Simulation summary

When δ-WN [P-6m2] is calculated with LDA (remark: doubtful: it includes the strain energy of another functional's geometry), the energy relative to the Pnma phase is 108.3 meV atom⁻¹.

When hexagonal zirconium palladium silicide ZrPdSi [P6_3mc] is calculated with HSE06 (remark: doubtful: it includes the strain energy of another functional's geometry), the energy relative to the Pnma phase is 133.2 meV atom⁻¹.

When ZrAuSn [P-6m2] is calculated with revTPSS (remark: doubtful: it includes the strain energy of another functional's geometry), the energy relative to the Pnma phase is 18.86 meV atom⁻¹.

When orthorhombic TaCo intermetallic [Immm] is calculated with rSCAN (remark: doubtful: it includes the strain energy of another functional's geometry), the energy relative to the Pnma phase is 50.06 meV atom⁻¹.

When TiPdGe [F-43m] is calculated with LDA (remark: doubtful: it includes the strain energy of another functional's geometry), the energy relative to the Pnma phase is 102.5 meV atom⁻¹.

We ran PET-OMat-S (machine-learned potential) on trigonal CSe2 (carbon diselenide) [P-3m1] (remark: doubtful: it includes the strain energy of another functional's geometry) and found that its energy relative to the Pnma phase is 660.6 meV atom⁻¹.

When OF2 [P42/mnm] is calculated with rev-vdW-DF2, the energy relative to the Pnma phase is 490.3 meV atom⁻¹.

We ran LDA (VWN) on TiPdSi [P-62m] (remark: doubtful: it includes the strain energy of another functional's geometry) and found that its energy relative to the Pnma phase is 38.35 meV atom⁻¹.

We ran r2SCAN-L on hexagonal HgO (mercury oxide) [P6_3mc] (remark: doubtful: it includes the strain energy of another functional's geometry) and found that its energy relative to the Pnma phase is 116.5 meV atom⁻¹.

When B2 iron monoaluminide is calculated with MEAM (force field), the energy relative to the Pnma phase is -49.29 meV atom⁻¹.

We ran RPA@r2SCAN on cubic ZrGe (zirconium monogermanide) [F-43m] and found that its energy relative to the Pnma phase is 1139 meV atom⁻¹.

When HfSi [P63/mmc] is calculated with rSCAN (remark: doubtful: it includes the strain energy of another functional's geometry), the energy relative to the Pnma phase is 641.8 meV atom⁻¹.